Calculated properties

At the optB88-vdW//r2SCAN+rVV10 level, the reaction [C4H7O2]* + Ru(EtCp)2 → EtCp* + [C4H7O2]Ru(EtCp) (Ru(EtCp)2 = bis(ethylcyclopentadienyl)ruthenium) at a full inhibitor layer of butanoic acid (bound by nPrCOOH + OH* → C4H7O2* + H2O; 3.4 per nm²) on amorphous SiO$_2$ film surface with an areal OH density of 4.1/nm² (1.45 nm² cell) (remark: not checked against measurements; one patch of a glass that a learned potential made; the by-product is still bonded; the slab has a lower form) shows a ΔE$_{rxn}$ from separated reactants to the byproduct-bound intermediate of 1.72 eV. According to optB88-vdW//rev-vdW-DF2, the reaction SiH2CH3* → SiHCH3* + H* on Mo(110) (remark: not checked against measurements) has an energy change of the surface reaction, each species adsorbed on its own of -0.37 eV. At the rev-vdW-DF2 level, the reaction Ru(CH2CHCHCH2)(PhEt)* → Ru(PhEt)* + CH2CHCHCH2* on Ru(10-11) (PhEt: ethylbenzene) (remark: this method puts whole depositions too far uphill) shows an energy change of the surface reaction, each species adsorbed on its own of -0.10 eV. At the HSE06-D3(BJ)//r2SCAN+rVV10 level, the reaction aniline → C6H7N(H)* (in which the surface's O-H bond parts, with what it took from the surface in brackets) on amorphous WO$_3$ with an OH density of 4.1 nm⁻², as a model of native W oxide (1.46 nm² cell) (remark: not checked against measurements; one patch of a glass that a learned potential made) shows an adsorbed-product state energy with respect to the isolated reactants of -1.32 eV. According to rev-vdW-DF2, the reaction TiF* → Ti* + F* on Si/Ti-terminated C54-TiSi2(131) (axes a < b < c) (remark: this method puts whole depositions too far uphill) has an energy change of the surface reaction, each species adsorbed on its own of 0.51 eV. According to rev-vdW-DF2, the reaction Ir(cod)(Cp)* → Ir(cod)* + (Cp)* on Ir(211) (cod: 1,5-cyclooctadiene) (remark: this method puts whole depositions too far uphill) has an energy change of the surface reaction, each species adsorbed on its own of -3.70 eV. At the RPBE//rev-vdW-DF2 level, the step in which adsorbed MoF$_5$ and adsorbed SiCl$_3$ react to give adsorbed MoF$_4$ and adsorbed SiCl$_3$F on Si-terminated Mo$_3$Si(110) (remark: this method puts whole depositions too far uphill; a bond is so stretched that an adsorbate may be little more than its pieces) shows an energy change of the surface reaction, each species adsorbed on its own of -0.34 eV. At the RPBE//r2SCAN+rVV10 level, the etch step (*Ge)2(*SiF)SiF → the surface without it + SiF2(g) (SiF2 leaving, with its neighbour's F; Ge in place of two of the site's Si neighbours) on F-terminated Si(100)-(2×1), one F per dimer atom (1.18 nm² cell) (remark: r2SCAN+rVV10 missed its lab check on desorption; for the first to leave a perfect terrace) shows a ΔE$_r$ for forming the separated products of 3.26 eV.